When the Dy-Sc-Cu-Ag compound DyScCuAg3 (space group P4mm) is calculated with PBEsol, quasi-harmonic to first order, the PBEsol mean coefficient of linear thermal expansion (CLTE) between 300 and 1000 K is 14.5 10⁻⁶/K, the orientationally averaged linear TEC α at T = 300 K (GGA-PBEsol) is 14.1 10⁻⁶/K, the average Grüneisen parameter at 300 K (PBEsol) is 1.85 and the (∂P/∂T)_V at 300 K from PBEsol is 4.07 MPa/K. When Cu3Ge4As7 (space group C2) is calculated with PBEsol, quasi-harmonic to first order, the PBEsol mean coefficient of linear thermal expansion (CLTE) between 300 and 1000 K is 7.0 10⁻⁶/K, the orientationally averaged linear TEC α at T = 300 K (GGA-PBEsol) is 6.3 10⁻⁶/K, the average Grüneisen parameter at 300 K (PBEsol) is 0.76 and the (∂P/∂T)_V at 300 K from PBEsol is 1.39 MPa/K. When LuB4 (lutetium boride) (space group P4/mbm) is calculated with PBEsol, quasi-harmonic to first order, the PBEsol mean coefficient of linear thermal expansion (CLTE) between 300 and 1000 K is 7.9 10⁻⁶/K, the orientationally averaged linear TEC α at T = 300 K (GGA-PBEsol) is 6.0 10⁻⁶/K, the average Grüneisen parameter at 300 K (PBEsol) is 1.29 and the (∂P/∂T)_V at 300 K from PBEsol is 3.24 MPa/K. We ran PBEsol, quasi-harmonic to first order on anti-Th3P4-type Pr4As3 and found that its PBEsol mean coefficient of linear thermal expansion (CLTE) between 300 and 1000 K is 12.5 10⁻⁶/K, its orientationally averaged linear TEC α at T = 300 K (GGA-PBEsol) is 11.9 10⁻⁶/K, its average Grüneisen parameter at 300 K (PBEsol) is 1.62 and its (∂P/∂T)_V at 300 K from PBEsol is 2.57 MPa/K. We ran PBEsol, quasi-harmonic to first order on SrZr3N4 (space group R-3m) and found that its PBEsol mean coefficient of linear thermal expansion (CLTE) between 300 and 1000 K is 8.8 10⁻⁶/K, its orientationally averaged linear TEC α at T = 300 K (GGA-PBEsol) is 7.6 10⁻⁶/K and its average Grüneisen parameter at 300 K (PBEsol) is 1.79. When the Ho-Zn compound HoZn2 (space group Imma) is calculated with PBEsol, quasi-harmonic to first order, the PBEsol mean coefficient of linear thermal expansion (CLTE) between 300 and 1000 K is 15.5 10⁻⁶/K, the orientationally averaged linear TEC α at T = 300 K (GGA-PBEsol) is 15.1 10⁻⁶/K and the average Grüneisen parameter at 300 K (PBEsol) is 1.59. We ran PBEsol, quasi-harmonic to first order on Ho3InN (space group Pm-3m) and found that its PBEsol mean coefficient of linear thermal expansion (CLTE) between 300 and 1000 K is 9.3 10⁻⁶/K, its orientationally averaged linear TEC α at T = 300 K (GGA-PBEsol) is 8.6 10⁻⁶/K, its average Grüneisen parameter at 300 K (PBEsol) is 1.37 and its (∂P/∂T)_V at 300 K from PBEsol is 2.52 MPa/K. We ran PBEsol, quasi-harmonic to first order on TiMoP (titanium molybdenum phosphide) (space group P-62m) and found that its PBEsol mean coefficient of linear thermal expansion (CLTE) between 300 and 1000 K is 7.8 10⁻⁶/K, its orientationally averaged linear TEC α at T = 300 K (GGA-PBEsol) is 7.0 10⁻⁶/K and its average Grüneisen parameter at 300 K (PBEsol) is 1.78. We ran PBEsol, quasi-harmonic to first order on Mg4Rh7As6 (space group Im-3m) and found that its PBEsol mean coefficient of linear thermal expansion (CLTE) between 300 and 1000 K is 11.5 10⁻⁶/K, its orientationally averaged linear TEC α at T = 300 K (GGA-PBEsol) is 10.8 10⁻⁶/K, its average Grüneisen parameter at 300 K (PBEsol) is 1.91 and its (∂P/∂T)_V at 300 K from PBEsol is 4.85 MPa/K. When the La-Hf-Bi compound La3HfBi5 (space group P63/mcm) is calculated with PBEsol, quasi-harmonic to first order, the PBEsol mean coefficient of linear thermal expansion (CLTE) between 300 and 1000 K is 13.4 10⁻⁶/K, the orientationally averaged linear TEC α at T = 300 K (GGA-PBEsol) is 13.3 10⁻⁶/K, the average Grüneisen parameter at 300 K (PBEsol) is 1.74 and the (∂P/∂T)_V at 300 K from PBEsol is 2.44 MPa/K. We ran PBEsol, quasi-harmonic to first order on the La-Lu compound La7Lu (space group P-6m2) and found that its PBEsol mean coefficient of linear thermal expansion (CLTE) between 300 and 1000 K is 8.2 10⁻⁶/K, its orientationally averaged linear TEC α at T = 300 K (GGA-PBEsol) is 7.3 10⁻⁶/K, its average Grüneisen parameter at 300 K (PBEsol) is 0.49 and its (∂P/∂T)_V at 300 K from PBEsol is 0.63 MPa/K. We ran PBEsol, quasi-harmonic to first order on L12 NbRh3 and found that its PBEsol mean coefficient of linear thermal expansion (CLTE) between 300 and 1000 K is 8.0 10⁻⁶/K, its orientationally averaged linear TEC α at T = 300 K (GGA-PBEsol) is 7.5 10⁻⁶/K and its average Grüneisen parameter at 300 K (PBEsol) is 2.26. When LaPd2Ga2 (space group P4/nmm) is calculated with PBEsol, quasi-harmonic to first order, the PBEsol mean coefficient of linear thermal expansion (CLTE) between 300 and 1000 K is 12.9 10⁻⁶/K, the orientationally averaged linear TEC α at T = 300 K (GGA-PBEsol) is 12.5 10⁻⁶/K and the average Grüneisen parameter at 300 K (PBEsol) is 1.91. When PrB2C2 (space group P4/mbm) is calculated with PBEsol, quasi-harmonic to first order, the PBEsol mean coefficient of linear thermal expansion (CLTE) between 300 and 1000 K is 7.0 10⁻⁶/K, the orientationally averaged linear TEC α at T = 300 K (GGA-PBEsol) is 5.6 10⁻⁶/K and the average Grüneisen parameter at 300 K (PBEsol) is 1.19. We ran PBEsol, quasi-harmonic to first order on rock-salt DyAs and found that its PBEsol mean coefficient of linear thermal expansion (CLTE) between 300 and 1000 K is 10.0 10⁻⁶/K, its orientationally averaged linear TEC α at T = 300 K (GGA-PBEsol) is 9.7 10⁻⁶/K and its average Grüneisen parameter at 300 K (PBEsol) is 1.44. When Re2H (space group P-3m1) is calculated with PBEsol, quasi-harmonic to first order, the PBEsol mean coefficient of linear thermal expansion (CLTE) between 300 and 1000 K is 7.1 10⁻⁶/K, the orientationally averaged linear TEC α at T = 300 K (GGA-PBEsol) is 5.6 10⁻⁶/K and the average Grüneisen parameter at 300 K (PBEsol) is 2.06. We ran PBEsol, quasi-harmonic to first order on HoAs (space group Fm-3m) and found that its PBEsol mean coefficient of linear thermal expansion (CLTE) between 300 and 1000 K is 10.0 10⁻⁶/K, its orientationally averaged linear TEC α at T = 300 K (GGA-PBEsol) is 9.8 10⁻⁶/K and its average Grüneisen parameter at 300 K (PBEsol) is 1.44. We ran PBEsol, quasi-harmonic to first order on Nb7B6C3 (space group Cmmm) and found that its PBEsol mean coefficient of linear thermal expansion (CLTE) between 300 and 1000 K is 6.7 10⁻⁶/K, its orientationally averaged linear TEC α at T = 300 K (GGA-PBEsol) is 5.3 10⁻⁶/K, its average Grüneisen parameter at 300 K (PBEsol) is 1.67 and its (∂P/∂T)_V at 300 K from PBEsol is 4.64 MPa/K. We ran PBEsol, quasi-harmonic to first order on ErBeSi (erbium beryllium silicide) (space group P63/mmc) and found that its PBEsol mean coefficient of linear thermal expansion (CLTE) between 300 and 1000 K is 9.8 10⁻⁶/K, its orientationally averaged linear TEC α at T = 300 K (GGA-PBEsol) is 8.7 10⁻⁶/K, its average Grüneisen parameter at 300 K (PBEsol) is 1.26 and its (∂P/∂T)_V at 300 K from PBEsol is 2.63 MPa/K. We ran PBEsol, quasi-harmonic to first order on SrPt4Ge12 (strontium platinum germanide) (space group Im-3) and found that its PBEsol mean coefficient of linear thermal expansion (CLTE) between 300 and 1000 K is 9.8 10⁻⁶/K, its orientationally averaged linear TEC α at T = 300 K (GGA-PBEsol) is 9.3 10⁻⁶/K, its average Grüneisen parameter at 300 K (PBEsol) is 1.45 and its (∂P/∂T)_V at 300 K from PBEsol is 3.06 MPa/K. We ran PBEsol, quasi-harmonic to first order on the Tm-Zn-Ga compound Tm2ZnGa3 (space group P3m1) and found that its PBEsol mean coefficient of linear thermal expansion (CLTE) between 300 and 1000 K is 15.7 10⁻⁶/K, its orientationally averaged linear TEC α at T = 300 K (GGA-PBEsol) is 15.2 10⁻⁶/K, its average Grüneisen parameter at 300 K (PBEsol) is 1.76 and its (∂P/∂T)_V at 300 K from PBEsol is 3.78 MPa/K. When TbPO4 (space group I41/amd) is calculated with PBEsol, quasi-harmonic to first order, the PBEsol mean coefficient of linear thermal expansion (CLTE) between 300 and 1000 K is 5.4 10⁻⁶/K, the orientationally averaged linear TEC α at T = 300 K (GGA-PBEsol) is 4.3 10⁻⁶/K, the average Grüneisen parameter at 300 K (PBEsol) is 0.79, the αa at 300 K (PBEsol) is 3.7 10⁻⁶/K, the αb (300 K, PBEsol) is 3.7 10⁻⁶/K and the αc (300 K, PBEsol) is 5.4 10⁻⁶/K. We ran PBEsol, quasi-harmonic to first order on ScNb4GaSi3 (scandium niobium gallium silicide) (space group P21) and found that its PBEsol mean coefficient of linear thermal expansion (CLTE) between 300 and 1000 K is 7.5 10⁻⁶/K, its orientationally averaged linear TEC α at T = 300 K (GGA-PBEsol) is 6.8 10⁻⁶/K, its average Grüneisen parameter at 300 K (PBEsol) is 1.52 and its (∂P/∂T)_V at 300 K from PBEsol is 3.43 MPa/K. We ran PBEsol, quasi-harmonic to first order on Ni3Si7P10 (space group C2) and found that its PBEsol mean coefficient of linear thermal expansion (CLTE) between 300 and 1000 K is 4.6 10⁻⁶/K, its orientationally averaged linear TEC α at T = 300 K (GGA-PBEsol) is 3.3 10⁻⁶/K, its average Grüneisen parameter at 300 K (PBEsol) is 0.55 and its (∂P/∂T)_V at 300 K from PBEsol is 1.09 MPa/K.